Computed values

Calculations on rocksalt MgO with rigid-ion Morse (force field) yield an energy relative to the R-3m phase of -54.15 meV atom⁻¹.

With SCAN, we obtain for ScAlN2 (I41/amd) (remark: doubtful: it includes the strain energy of another functional's geometry) an energy relative to the R-3m phase of 43.87 meV atom⁻¹.

Calculations on PtTe (P63/mmc) with PET-OMat-S (machine-learned potential) yield an energy relative to the R-3m phase of 140.3 meV atom⁻¹.

With DFT-PBE, we obtain for TiNbS4 (Cmmm) (remark: doubtful: it includes the strain energy of another functional's geometry) an energy relative to the R-3m phase of -266.6 meV atom⁻¹.

With revPBE, we obtain for Mg3ZnO4 (Cmmm) (remark: doubtful: it includes the strain energy of another functional's geometry) an energy relative to the R-3m phase of -2.09 meV atom⁻¹.

Calculations on ordered Sc0.5In0.5N (Pna21) with DFT (LDA) yield an energy relative to the R-3m phase of 67.33 meV atom⁻¹.

With DFT-PBEsol, we obtain for ordered Ti0.5Zr0.5O2 (I41/a) an energy relative to the R-3m phase of -159.8 meV atom⁻¹.

Calculations on PdNi (R-3m) (started as CuPt type) with SevenNet-l3i5 (machine-learned potential) yield an energy relative to the R-3m phase of -26.01 meV atom⁻¹.

Calculations on ordered Hf0.5Zr0.5O2 (Cmmm) with PW91 (remark: doubtful: it includes the strain energy of another functional's geometry) yield an energy relative to the R-3m phase of -39.08 meV atom⁻¹.

With PET-MAD-S 1.6 (machine-learned potential), we obtain for CuAu-ordered In0.5Ga0.5Sb an energy relative to the R-3m phase of -237.8 meV atom⁻¹.

Calculations on zincblende Si0.5Sn0.5 with SevenNet-l3i5 (machine-learned potential) yield an energy relative to the R-3m phase of -23.86 meV atom⁻¹.

With DFT (r2SCAN), we obtain for Ag (Fm-3m) (remark: doubtful) an energy relative to the R-3m phase of 1.92 meV atom⁻¹.

With DFT-PBE, we obtain for ScGaN2 (I41/amd) (remark: doubtful: it includes the strain energy of another functional's geometry) an energy relative to the R-3m phase of 20.21 meV atom⁻¹.

Calculations on Cd2SeTe (R3m) with BLYP yield an energy relative to the R-3m phase of -208.9 meV atom⁻¹.

Calculations on B1 GeC with DFT-PBE (remark: doubtful: it includes the strain energy of another functional's geometry) yield an energy relative to the R-3m phase of 704.0 meV atom⁻¹.

With TPSS, we obtain for HfTaO4 (I41/a) (remark: doubtful: it includes the strain energy of another functional's geometry) an energy relative to the R-3m phase of 2.07 meV atom⁻¹.

Calculations on Cs2O (Pnma) with DFT (r2SCAN) yield an energy relative to the R-3m phase of 55.46 meV atom⁻¹.

With LDA+U, we obtain for NaCoO2 (Pmmn) (remark: doubtful: it includes the strain energy of another functional's geometry) an energy relative to the R-3m phase of 248.0 meV atom⁻¹.

With MACE-MPA-0 (machine-learned potential), we obtain for CaGe2 (Cmmm) (remark: doubtful: it relaxed to a cell whose proportions differ from the given one's by over 8%) an energy relative to the R-3m phase of 82.01 meV atom⁻¹.

With r²SCAN+D3(BJ), we obtain for Sb (P63/mmc) (remark: doubtful: it includes the strain energy of another functional's geometry) an energy relative to the R-3m phase of 321.9 meV atom⁻¹.

With MS2, we obtain for wurtzite Si0.5Ge0.5 (remark: doubtful: it includes the strain energy of another functional's geometry) an energy relative to the R-3m phase of 31.90 meV atom⁻¹.

Calculations on 1T-CrS2 with DFT (r2SCAN) (remark: doubtful: it includes the strain energy of another functional's geometry) yield an energy relative to the R-3m phase of -411.8 meV atom⁻¹.

With MACE-MPA-0 (machine-learned potential), we obtain for BaMgC2O6 (R-3c) an energy relative to the R-3m phase of -2.30 meV atom⁻¹.

With MACE-MPA-0+D3(BJ) (machine-learned potential), we obtain for Bi2Se3 (C2/c) an energy relative to the R-3m phase of 82.14 meV atom⁻¹.